HSE06 (partly with r2SCAN force constants) + T-matrix and Boltzmann transport gives boron at the beryllium position in α-beryllium oxide (off-centre B configuration, q = -1, n_def = 1 × 10^20 cm^-3, phonon–electron scattering omitted) (remark: the same calculation in r2SCAN missed its lab check on dopants that give free carriers; the defect's scattering is probably a little low) a mean phonon-defect scattering rate (3 THz) of 5.3 ns⁻¹, a mean phonon-defect scattering rate (4 THz) of 31 ns⁻¹, a mean phonon-defect scattering rate (6 THz) of 170 ns⁻¹, a mean phonon-defect scattering rate (8 THz) of 130 ns⁻¹, a mean phonon-defect scattering rate (12 THz) of 150 ns⁻¹ and a mean phonon-defect scattering rate (16 THz) of 160 ns⁻¹.

PBEsol (partly with r2SCAN force constants) + T-matrix and Boltzmann transport gives H on N's site in wurtzite GaN [P63mc] (neutral, H relaxed off the site, like an interstitial beside a vacancy, 1e20 defects/cm³) (remark: the same calculation in r2SCAN missed its lab check; from a small supercell, whose images affect the defect strongly) a mean phonon-defect scattering rate (1 THz) of 0.59 ns⁻¹, a mean phonon-defect scattering rate (1.5 THz) of 4.2 ns⁻¹, a mean phonon-defect scattering rate (2 THz) of 26 ns⁻¹, a mean phonon-defect scattering rate (3 THz) of 89 ns⁻¹, a mean phonon-defect scattering rate (4 THz) of 63 ns⁻¹ and a mean phonon-defect scattering rate (6 THz) of 53 ns⁻¹.

PBEsol (partly with r2SCAN force constants) + T-matrix and Boltzmann transport predicts that manganese at the aluminum position in aluminum nitride (AlN) (q = +2, S = 2/2, without phonon–carrier scattering, n_def = 1×10²⁰ cm⁻³) (remark: the same calculation in r2SCAN missed its lab check on dopants that give free carriers; the defect's scattering is probably a little low; leaves out scattering by the defect's spin or reorientation) has a mean phonon-defect scattering rate (2 THz) of 0.37 ns⁻¹, a mean phonon-defect scattering rate (3 THz) of 2.2 ns⁻¹, a mean phonon-defect scattering rate (4 THz) of 9.2 ns⁻¹, a mean phonon-defect scattering rate (6 THz) of 100 ns⁻¹, a mean phonon-defect scattering rate (8 THz) of 95 ns⁻¹ and a mean phonon-defect scattering rate (12 THz) of 150 ns⁻¹.

r2SCAN + T-matrix and Boltzmann transport gives a sodium interstitial defect in 4H-silicon carbide (4H, q = +1, without phonon-carrier scattering, n_def = 1×10²⁰ cm⁻³) (remark: this method missed its lab check on dopants that give free carriers; the defect's scattering is probably a little low) a mean phonon-defect scattering rate (2 THz) of 0.097 ns⁻¹, a mean phonon-defect scattering rate (3 THz) of 0.51 ns⁻¹, a mean phonon-defect scattering rate (4 THz) of 1.7 ns⁻¹, a mean phonon-defect scattering rate (6 THz) of 9.8 ns⁻¹, a mean phonon-defect scattering rate (8 THz) of 52 ns⁻¹ and a mean phonon-defect scattering rate (12 THz) of 140 ns⁻¹.

r2SCAN + T-matrix and Boltzmann transport predicts that Br on C's site in C [Fd-3m] (charge +1, no free-carrier scattering, 1e20 defects/cm³) (remark: this method missed its lab check on dopants that give free carriers) has a mean phonon-defect scattering rate (4 THz) of 4.5 ns⁻¹, a mean phonon-defect scattering rate (6 THz) of 76 ns⁻¹, a mean phonon-defect scattering rate (8 THz) of 840 ns⁻¹, a mean phonon-defect scattering rate (12 THz) of 160 ns⁻¹, a mean phonon-defect scattering rate (16 THz) of 160 ns⁻¹ and a mean phonon-defect scattering rate (24 THz) of 140 ns⁻¹.

HSE06 (partly with r2SCAN force constants) + T-matrix and Boltzmann transport gives germanium at the boron position in boron nitride (BN) [F-43m] (charge state +1, free-carrier scattering neglected, defect concentration 1 × 10²⁰ cm⁻³) (remark: the same calculation in r2SCAN missed its lab check on dopants that give free carriers; the defect's scattering is probably a little low; from a small supercell, whose images affect the defect strongly) a mean phonon-defect scattering rate (3 THz) of 0.73 ns⁻¹, a mean phonon-defect scattering rate (4 THz) of 3.1 ns⁻¹, a mean phonon-defect scattering rate (6 THz) of 51 ns⁻¹, a mean phonon-defect scattering rate (8 THz) of 600 ns⁻¹, a mean phonon-defect scattering rate (12 THz) of 92 ns⁻¹ and a mean phonon-defect scattering rate (16 THz) of 87 ns⁻¹.

r2SCAN + T-matrix and Boltzmann transport gives phosphorus at the gallium position in corundum-type gallium oxide (charge state +2, free-carrier scattering neglected, defect concentration 1 × 10²⁰ cm⁻³) (remark: this method missed its lab check on dopants that give free carriers; the defect's scattering is probably a little low) a mean phonon-defect scattering rate (1.5 THz) of 0.80 ns⁻¹, a mean phonon-defect scattering rate (2 THz) of 3.3 ns⁻¹, a mean phonon-defect scattering rate (3 THz) of 38 ns⁻¹, a mean phonon-defect scattering rate (4 THz) of 75 ns⁻¹, a mean phonon-defect scattering rate (6 THz) of 82 ns⁻¹ and a mean phonon-defect scattering rate (8 THz) of 110 ns⁻¹.

PBEsol (partly with r2SCAN force constants) + T-matrix and Boltzmann transport predicts that Cd on Zn's site in ZnTe [F-43m] (neutral, 1e20 defects/cm³) (remark: the same calculation in r2SCAN missed its lab check; a lower structure may have been missed; this charge state may not be the stable one) has a mean phonon-defect scattering rate (0.5 THz) of 0.036 ns⁻¹, a mean phonon-defect scattering rate (1 THz) of 4.1 ns⁻¹, a mean phonon-defect scattering rate (1.5 THz) of 33 ns⁻¹ and a mean phonon-defect scattering rate (2 THz) of 17 ns⁻¹.

HSE06 (partly with r2SCAN force constants) + T-matrix and Boltzmann transport gives a copper interstitial defect in gallium arsenide (GaAs) (charge state +1, free-carrier scattering neglected, defect concentration 1 × 10²⁰ cm⁻³) (remark: the same calculation in r2SCAN missed its lab check on dopants that give free carriers; the defect's scattering is probably a little low; rough, as it relaxed to another structure than r2SCAN's; that move may be an artifact of one k-point) a mean phonon-defect scattering rate (0.5 THz) of 0.043 ns⁻¹, a mean phonon-defect scattering rate (1 THz) of 2.2 ns⁻¹, a mean phonon-defect scattering rate (1.5 THz) of 190 ns⁻¹, a mean phonon-defect scattering rate (2 THz) of 58 ns⁻¹, a mean phonon-defect scattering rate (3 THz) of 58 ns⁻¹ and a mean phonon-defect scattering rate (4 THz) of 7.4 ns⁻¹.

r2SCAN + T-matrix and Boltzmann transport gives a fluorine interstitial defect in corundum (alumina) (charge state -1, free-carrier scattering neglected, defect concentration 1 × 10²⁰ cm⁻³) (remark: this method missed its lab check on dopants that give free carriers; the defect's scattering is probably a little low) a mean phonon-defect scattering rate (2 THz) of 0.54 ns⁻¹, a mean phonon-defect scattering rate (3 THz) of 2.9 ns⁻¹, a mean phonon-defect scattering rate (4 THz) of 12 ns⁻¹, a mean phonon-defect scattering rate (6 THz) of 140 ns⁻¹, a mean phonon-defect scattering rate (8 THz) of 110 ns⁻¹ and a mean phonon-defect scattering rate (12 THz) of 150 ns⁻¹.

HSE06 (partly with r2SCAN force constants) + T-matrix and Boltzmann transport predicts that silicon at the gallium position in gallium phosphide (GaP) (charge state +1, free-carrier scattering neglected, defect concentration 1 × 10²⁰ cm⁻³) (remark: the same calculation in r2SCAN missed its lab check on dopants that give free carriers; the defect's scattering is probably a little low) has a mean phonon-defect scattering rate (0.5 THz) of 0.0039 ns⁻¹, a mean phonon-defect scattering rate (1 THz) of 0.069 ns⁻¹, a mean phonon-defect scattering rate (1.5 THz) of 0.41 ns⁻¹, a mean phonon-defect scattering rate (2 THz) of 1.7 ns⁻¹ and a mean phonon-defect scattering rate (3 THz) of 18 ns⁻¹.

r2SCAN + T-matrix and Boltzmann transport predicts that a substitutional phosphorus atom in germanium (Ge) (charge state +1, free-carrier scattering neglected, defect concentration 1 × 10²⁰ cm⁻³) (remark: this method missed its lab check on dopants that give free carriers) has a mean phonon-defect scattering rate (0.5 THz) of 0.0041 ns⁻¹, a mean phonon-defect scattering rate (1 THz) of 0.068 ns⁻¹, a mean phonon-defect scattering rate (1.5 THz) of 0.42 ns⁻¹, a mean phonon-defect scattering rate (2 THz) of 5.0 ns⁻¹, a mean phonon-defect scattering rate (3 THz) of 28 ns⁻¹ and a mean phonon-defect scattering rate (4 THz) of 27 ns⁻¹.

PBEsol (partly with r2SCAN force constants) + T-matrix and Boltzmann transport gives Sb on Ga's site in ZnInGaO4 [R3m] (ordered model, neutral, 1e20 defects/cm³) (remark: the same calculation in r2SCAN missed its lab check; the real, disordered material conducts heat much less well) a mean phonon-defect scattering rate (0.5 THz) of 0.096 ns⁻¹, a mean phonon-defect scattering rate (1 THz) of 3.4 ns⁻¹, a mean phonon-defect scattering rate (1.5 THz) of 140 ns⁻¹, a mean phonon-defect scattering rate (2 THz) of 120 ns⁻¹, a mean phonon-defect scattering rate (3 THz) of 52 ns⁻¹ and a mean phonon-defect scattering rate (4 THz) of 42 ns⁻¹.

PBEsol (partly with r2SCAN force constants) + T-matrix and Boltzmann transport gives interstitial Au in diamond cubic Si [Fd-3m] (charge +1, no free-carrier scattering, 1e20 defects/cm³) (remark: the same calculation in r2SCAN missed its lab check on dopants that give free carriers; from a small supercell, whose images affect the defect strongly; rough, as an atom is too loosely held to be harmonic) a mean phonon-defect scattering rate (1 THz) of 2.1 ns⁻¹, a mean phonon-defect scattering rate (1.5 THz) of 50 ns⁻¹, a mean phonon-defect scattering rate (2 THz) of 380 ns⁻¹, a mean phonon-defect scattering rate (3 THz) of 98 ns⁻¹, a mean phonon-defect scattering rate (4 THz) of 120 ns⁻¹ and a mean phonon-defect scattering rate (6 THz) of 110 ns⁻¹.

HSE06 (partly with r2SCAN force constants) + T-matrix and Boltzmann transport predicts that germanium at the tin position in rutile tin dioxide [P42/mnm] (charge state 0, 1×10²⁰ defects per cm³) (remark: the same calculation in r2SCAN missed its lab check) has a mean phonon-defect scattering rate (1.5 THz) of 0.30 ns⁻¹, a mean phonon-defect scattering rate (2 THz) of 1.0 ns⁻¹, a mean phonon-defect scattering rate (3 THz) of 6.4 ns⁻¹, a mean phonon-defect scattering rate (4 THz) of 27 ns⁻¹, a mean phonon-defect scattering rate (6 THz) of 40 ns⁻¹ and a mean phonon-defect scattering rate (8 THz) of 63 ns⁻¹.

r2SCAN + T-matrix and Boltzmann transport predicts that tin at the magnesium position in magnesium oxide (MgO) (charge state 0, 1×10²⁰ defects per cm³) (remark: this method missed its lab check) has a mean phonon-defect scattering rate (2 THz) of 2.4 ns⁻¹, a mean phonon-defect scattering rate (3 THz) of 39 ns⁻¹, a mean phonon-defect scattering rate (4 THz) of 420 ns⁻¹, a mean phonon-defect scattering rate (6 THz) of 140 ns⁻¹, a mean phonon-defect scattering rate (8 THz) of 140 ns⁻¹ and a mean phonon-defect scattering rate (12 THz) of 180 ns⁻¹.

PBEsol (partly with r2SCAN force constants) + T-matrix and Boltzmann transport gives hafnium at the zinc position in zinc oxide (ZnO) (charge state +2, free-carrier scattering neglected, defect concentration 1 × 10²⁰ cm⁻³) (remark: the same calculation in r2SCAN missed its lab check on dopants that give free carriers; the defect's scattering is probably a little low; the change in the bonds probably reaches beyond the atoms calculated) a mean phonon-defect scattering rate (1.5 THz) of 100 ns⁻¹, a mean phonon-defect scattering rate (2 THz) of 38 ns⁻¹, a mean phonon-defect scattering rate (3 THz) of 51 ns⁻¹ and a mean phonon-defect scattering rate (4 THz) of 38 ns⁻¹.

PBEsol (partly with r2SCAN force constants) + T-matrix and Boltzmann transport gives a nitrogen interstitial defect in cubic boron arsenide [F-43m] (charge state +1, free-carrier scattering neglected, defect concentration 1 × 10²⁰ cm⁻³) (remark: the same calculation in r2SCAN missed its lab check on dopants that give free carriers; from a small supercell, whose images affect the defect strongly; rough, as an atom is too loosely held to be harmonic; rough, as its distortion may be an artifact of one k-point) a mean phonon-defect scattering rate (1.5 THz) of 1.3 ns⁻¹, a mean phonon-defect scattering rate (2 THz) of 5.8 ns⁻¹, a mean phonon-defect scattering rate (3 THz) of 140 ns⁻¹, a mean phonon-defect scattering rate (4 THz) of 89 ns⁻¹, a mean phonon-defect scattering rate (6 THz) of 47 ns⁻¹ and a mean phonon-defect scattering rate (8 THz) of 44 ns⁻¹.

HSE06 (partly with r2SCAN force constants) + T-matrix and Boltzmann transport gives a boron interstitial defect in cubic indium oxide (charge state +3, free-carrier scattering neglected, defect concentration 1 × 10²⁰ cm⁻³) (remark: the same calculation in r2SCAN missed its lab check on dopants that give free carriers; the defect's scattering is probably a little low) a mean phonon-defect scattering rate (0.5 THz) of 0.18 ns⁻¹, a mean phonon-defect scattering rate (1 THz) of 3.2 ns⁻¹, a mean phonon-defect scattering rate (1.5 THz) of 19 ns⁻¹, a mean phonon-defect scattering rate (2 THz) of 64 ns⁻¹, a mean phonon-defect scattering rate (3 THz) of 150 ns⁻¹ and a mean phonon-defect scattering rate (4 THz) of 130 ns⁻¹.

HSE06 (partly with r2SCAN force constants) + T-matrix and Boltzmann transport predicts that carbon at the gallium position in gallium antimonide (GaSb) (charge state +1, free-carrier scattering neglected, defect concentration 1 × 10²⁰ cm⁻³) (remark: the same calculation in r2SCAN missed its lab check on dopants that give free carriers; the defect's scattering is probably a little low) has a mean phonon-defect scattering rate (0.5 THz) of 0.025 ns⁻¹, a mean phonon-defect scattering rate (1 THz) of 0.65 ns⁻¹, a mean phonon-defect scattering rate (1.5 THz) of 14 ns⁻¹, a mean phonon-defect scattering rate (2 THz) of 57 ns⁻¹ and a mean phonon-defect scattering rate (3 THz) of 41 ns⁻¹.

HSE06 (partly with r2SCAN force constants) + T-matrix and Boltzmann transport gives carbon at the hafnium position in m-hafnium oxide (1×10²⁰ cm⁻³ neutral defects, carbon relaxed off-site into a vacancy–interstitial-like configuration) (remark: the same calculation in r2SCAN missed its lab check; the host's anharmonic force constants fit less well than usual) a mean phonon-defect scattering rate (1.5 THz) of 13 ns⁻¹, a mean phonon-defect scattering rate (2 THz) of 42 ns⁻¹, a mean phonon-defect scattering rate (3 THz) of 110 ns⁻¹, a mean phonon-defect scattering rate (4 THz) of 110 ns⁻¹, a mean phonon-defect scattering rate (6 THz) of 140 ns⁻¹ and a mean phonon-defect scattering rate (8 THz) of 140 ns⁻¹.

HSE06 (partly with r2SCAN force constants) + T-matrix and Boltzmann transport gives phosphorus at the silicon position in beta-silicon nitride [P63/m] (charge state +1, free-carrier scattering neglected, defect concentration 1 × 10²⁰ cm⁻³) (remark: the same calculation in r2SCAN missed its lab check on dopants that give free carriers; the defect's scattering is probably a little low; this method makes the pure crystal's conductivity far too high) a mean phonon-defect scattering rate (2 THz) of 0.032 ns⁻¹, a mean phonon-defect scattering rate (3 THz) of 0.38 ns⁻¹, a mean phonon-defect scattering rate (4 THz) of 0.62 ns⁻¹, a mean phonon-defect scattering rate (6 THz) of 3.4 ns⁻¹, a mean phonon-defect scattering rate (8 THz) of 12 ns⁻¹ and a mean phonon-defect scattering rate (12 THz) of 25 ns⁻¹.

HSE06 (partly with r2SCAN force constants) + T-matrix and Boltzmann transport predicts that tin at the arsenic position in aluminum arsenide (AlAs) (charge state -1, free-carrier scattering neglected, defect concentration 1 × 10²⁰ cm⁻³) (remark: the same calculation in r2SCAN missed its lab check on dopants that give free carriers; the defect's scattering is probably a little low) has a mean phonon-defect scattering rate (0.5 THz) of 0.012 ns⁻¹, a mean phonon-defect scattering rate (1 THz) of 0.26 ns⁻¹, a mean phonon-defect scattering rate (1.5 THz) of 2.6 ns⁻¹, a mean phonon-defect scattering rate (2 THz) of 42 ns⁻¹, a mean phonon-defect scattering rate (3 THz) of 77 ns⁻¹ and a mean phonon-defect scattering rate (4 THz) of 56 ns⁻¹.